Simulation summary

TlPbInBr$_6$ (P$\bar{3}$1c) | r2SCAN+rVV10 | electron density of states mass: 3.1 m_e | effective density of conduction states at 300 K: 1.4e+20 per cm³ | distance to the next conduction band: 0.00 eV | hole mass: 1.2 m_e | hole density of states mass: 1.2 m_e | effective density of valence states at 300 K: 3.2e+19 per cm³
Sr2YTaO6 (C2/m) | DFT-r2SCAN | electron density of states mass: 1.1 m_e | effective density of conduction states at 300 K: 2.7e+19 per cm³ | distance to the next conduction band: 0.20 eV | hole mass: 3.2 m_e | hole density of states mass: 8.6 m_e | effective density of valence states at 300 K: 6.3e+20 per cm³
TlPuS$_2$ (R$\bar{3}$m) | r2SCAN+rVV10 | electron density of states mass: 19 m_e | effective density of conduction states at 300 K: 2.2e+21 per cm³ | distance to the next conduction band of its spin: 0.00 eV | hole mass: 0.78 m_e | hole density of states mass: 1.3 m_e | effective density of valence states at 300 K: 3.7e+19 per cm³
K2Cd2OSe2 (C2/m) | r2SCAN+rVV10 | electron density of states mass: 0.23 m_e | effective density of conduction states at 300 K: 2.8e+18 per cm³ | distance to the next conduction band: 1.82 eV | hole mass: 1.0 m_e | hole density of states mass: 2.4 m_e | effective density of valence states at 300 K: 9.2e+19 per cm³
Rb$_5$AuO$_2$S (P4/mmm) | r2SCAN+rVV10 | electron density of states mass: 1.6 m_e | effective density of conduction states at 300 K: 5.2e+19 per cm³ | distance to the next conduction band: 2.05 eV | hole mass: 2.7 m_e | hole density of states mass: 7.1 m_e | effective density of valence states at 300 K: 4.7e+20 per cm³
K$_2$Li$_2$PbO$_4$ (C2/m) | DFT-r2SCAN | electron density of states mass: 0.50 m_e | effective density of conduction states at 300 K: 8.9e+18 per cm³ | distance to the next conduction band: 3.88 eV | hole mass: 4.3 m_e | hole density of states mass: 8.6 m_e | effective density of valence states at 300 K: 6.4e+20 per cm³
LuBi$_2$O$_4$I (P4/mmm) | DFT-r2SCAN | electron density of states mass: 0.25 m_e | effective density of conduction states at 300 K: 3.2e+18 per cm³ | distance to the next conduction band: 1.74 eV | hole mass: 0.73 m_e | hole density of states mass: 3.3 m_e | effective density of valence states at 300 K: 1.5e+20 per cm³
Cu$_5$O$_4$(PO$_4$)$_2$ (P$\bar{1}$) | DFT-r2SCAN | electron density of states mass: 5.3 m_e | effective density of conduction states at 300 K: 3.1e+20 per cm³ | distance to the next conduction band of its spin: 0.02 eV | hole mass: 3.3 m_e | hole density of states mass: 8.0 m_e | effective density of valence states at 300 K: 5.7e+20 per cm³
C10H6Cd2O10 (C2/c) | r2SCAN+rVV10 | electron density of states mass: 3.8 m_e | effective density of conduction states at 300 K: 1.8e+20 per cm³ | distance to the next conduction band: 0.30 eV | hole mass: 25 m_e | hole density of states mass: 16 m_e | effective density of valence states at 300 K: 1.7e+21 per cm³
BiCo$_4$O$_8$ (C2/m) | r2SCAN+U | electron density of states mass: 5.9 m_e | effective density of conduction states at 300 K: 3.6e+20 per cm³ | distance to the next conduction band of its spin: 0.71 eV | distance to the conduction bottom of the other spin: 0.08 eV | hole mass: 0.98 m_e | hole density of states mass: 0.93 m_e
ordered W$_{0.5}$Mo$_{0.5}$Se$_2$ (P$\bar{3}$m1) | r2SCAN+rVV10 | electron density of states mass: 2.2 m_e | effective density of conduction states at 300 K: 8.4e+19 per cm³ | distance to the next conduction band: 0.15 eV | hole mass: 1.2 m_e | hole density of states mass: 1.0 m_e | effective density of valence states at 300 K: 2.5e+19 per cm³
WO$_3$ (tungsten(VI) oxide) (Pnma) | DFT-r2SCAN | electron density of states mass: 1.0 m_e | effective density of conduction states at 300 K: 2.6e+19 per cm³ | distance to the next conduction band: 0.00 eV | hole mass: 3.5 m_e | hole density of states mass: 7.9 m_e | effective density of valence states at 300 K: 5.6e+20 per cm³
Ca3TeO6 (R3) | DFT-r2SCAN | electron density of states mass: 0.58 m_e | effective density of conduction states at 300 K: 1.1e+19 per cm³ | distance to the next conduction band: 2.36 eV | hole mass: 5.1 m_e | hole density of states mass: 10 m_e | effective density of valence states at 300 K: 8e+20 per cm³
LiRaPO$_4$ (P31c) | DFT-r2SCAN | electron density of states mass: 0.48 m_e | effective density of conduction states at 300 K: 8.4e+18 per cm³ | distance to the next conduction band: 1.26 eV | hole mass: 2.7 m_e | hole density of states mass: 4.5 m_e | effective density of valence states at 300 K: 2.4e+20 per cm³
LiThPdIn (F-43m) | DFT-r2SCAN | electron density of states mass: 1.9 m_e | effective density of conduction states at 300 K: 6.5e+19 per cm³ | distance to the next conduction band: 1.55 eV | hole mass: 0.69 m_e | hole density of states mass: 2.7 m_e | effective density of valence states at 300 K: 1.1e+20 per cm³
YAlS3 (R-3) | DFT-r2SCAN | electron density of states mass: 4.5 m_e | effective density of conduction states at 300 K: 2.4e+20 per cm³ | distance to the next conduction band: 0.35 eV | hole mass: 0.96 m_e | hole density of states mass: 1.9 m_e | effective density of valence states at 300 K: 6.5e+19 per cm³
NaLi$_2$TiBr$_6$ (P1) | r2SCAN+U+rVV10 | electron density of states mass: 5.0 m_e | effective density of conduction states at 300 K: 2.8e+20 per cm³ | distance to the next conduction band of its spin: 0.03 eV | distance to the conduction bottom of the other spin: 0.68 eV | hole mass: 4.9 m_e | hole density of states mass: 3.6 m_e
RbKAuP (P21/m) | r2SCAN+rVV10 | electron density of states mass: 0.39 m_e | effective density of conduction states at 300 K: 6.2e+18 per cm³ | distance to the next conduction band: 0.79 eV | hole mass: 2.6 m_e | hole density of states mass: 2.3 m_e | effective density of valence states at 300 K: 9e+19 per cm³
Rb$_2$Cd$_2$PdCl$_8$ (C2/m) | r2SCAN+rVV10 | electron density of states mass: 10 m_e | effective density of conduction states at 300 K: 8.3e+20 per cm³ | distance to the next conduction band: 1.80 eV | hole mass: 11 m_e | hole density of states mass: 10 m_e | effective density of valence states at 300 K: 8.5e+20 per cm³
NaTlOsCl$_6$ (C2) | r2SCAN+rVV10 | electron density of states mass: 7.1 m_e | effective density of conduction states at 300 K: 4.8e+20 per cm³ | distance to the next conduction band of its spin: 0.01 eV | hole mass: 4.3 m_e | hole density of states mass: 3.7 m_e | effective density of valence states at 300 K: 1.8e+20 per cm³
LaZrTa$_3$O$_{11}$ (C2) | DFT-r2SCAN | electron density of states mass: 8.2 m_e | effective density of conduction states at 300 K: 5.9e+20 per cm³ | distance to the next conduction band: 0.02 eV | hole mass: 1.9 m_e | hole density of states mass: 2.2 m_e | effective density of valence states at 300 K: 8e+19 per cm³
C$_8$H$_{12}$BClN$_4$Se$_2$Zn (P$\bar{1}$) | r2SCAN+rVV10 | electron density of states mass: 2.0 m_e | effective density of conduction states at 300 K: 7.3e+19 per cm³ | distance to the next conduction band: 0.13 eV | hole mass: 4.1 m_e | hole density of states mass: 3.3 m_e | effective density of valence states at 300 K: 1.5e+20 per cm³
Rb$_2$ReBr$_2$Cl$_4$ (I4/mmm) | r2SCAN+rVV10 | electron density of states mass: 3.6 m_e | effective density of conduction states at 300 K: 1.7e+20 per cm³ | distance to the next conduction band of its spin: 0.04 eV | hole mass: 2.4 m_e | hole density of states mass: 3.4 m_e | effective density of valence states at 300 K: 1.6e+20 per cm³
Na$_2$MnSnI$_6$ (R3) | r2SCAN+U+rVV10 | electron density of states mass: 2.9 m_e | effective density of conduction states at 300 K: 1.3e+20 per cm³ | distance to the next conduction band of its spin: 0.22 eV | hole mass: 2.3 m_e | hole density of states mass: 2.4 m_e | effective density of valence states at 300 K: 9.3e+19 per cm³
Li$_4$Ga$_3$Si$_3$O$_{12}$Cl (P$\bar{4}$3n) | DFT-r2SCAN | electron density of states mass: 0.51 m_e | effective density of conduction states at 300 K: 9.2e+18 per cm³ | distance to the next conduction band: 1.68 eV | hole mass: 23 m_e | hole density of states mass: 27 m_e | effective density of valence states at 300 K: 3.6e+21 per cm³
CsVIO6 (P312) | DFT-r2SCAN | electron density of states mass: 9.4 m_e | effective density of conduction states at 300 K: 7.3e+20 per cm³ | distance to the next conduction band of its spin: 0.12 eV | hole mass: 4.4 m_e | hole density of states mass: 7.8 m_e | effective density of valence states at 300 K: 5.5e+20 per cm³
Na$_2$LiSc$_3$Se$_6$ (C2/m) | DFT-r2SCAN | electron density of states mass: 1.9 m_e | effective density of conduction states at 300 K: 6.6e+19 per cm³ | distance to the next conduction band: 0.20 eV | hole mass: 0.59 m_e | hole density of states mass: 1.3 m_e | effective density of valence states at 300 K: 3.9e+19 per cm³
Ag₃Mg₂USe₆ (C2/m) | DFT-r2SCAN | electron density of states mass: 2.8 m_e | effective density of conduction states at 300 K: 1.2e+20 per cm³ | distance to the next conduction band of its spin: 0.02 eV | hole mass: 1.1 m_e | hole density of states mass: 3.0 m_e | effective density of valence states at 300 K: 1.3e+20 per cm³
Y$_2$CS (R3m) | DFT-r2SCAN | electron density of states mass: 0.91 m_e | effective density of conduction states at 300 K: 2.2e+19 per cm³ | distance to the next conduction band: 3.21 eV | hole mass: 0.63 m_e | hole density of states mass: 2.2 m_e | effective density of valence states at 300 K: 8e+19 per cm³
C$_5$H$_6$Cl$_2$HgI$_2$N$_2$ (P$\bar{1}$) | r2SCAN+rVV10 | electron density of states mass: 2.9 m_e | effective density of conduction states at 300 K: 1.2e+20 per cm³ | distance to the next conduction band: 0.00 eV | hole mass: 3.8 m_e | hole density of states mass: 3.3 m_e | effective density of valence states at 300 K: 1.5e+20 per cm³
C8H6O4 (P21/c) | r2SCAN+rVV10 | electron density of states mass: 3.7 m_e | effective density of conduction states at 300 K: 1.8e+20 per cm³ | distance to the next conduction band: 0.00 eV | hole mass: 2.5 m_e | hole density of states mass: 3.3 m_e | effective density of valence states at 300 K: 1.5e+20 per cm³
Cs$_4$MgCl$_6$ (R$\bar{3}$c) | r2SCAN+rVV10 | electron density of states mass: 0.47 m_e | effective density of conduction states at 300 K: 8.1e+18 per cm³ | distance to the next conduction band: 0.53 eV | hole mass: 18 m_e | hole density of states mass: 22 m_e | effective density of valence states at 300 K: 2.6e+21 per cm³